{"compound": "cubic BaSrIrNiO₆", "space_group": "F4̄3m", "method": "TPSS", "remark": "doubtful: it includes the strain energy of another functional's geometry", "energy of mixing from Ba2IrNiO6 and Sr2IrNiO6 in the Fm-3m structure [meV/atom]": 4.370}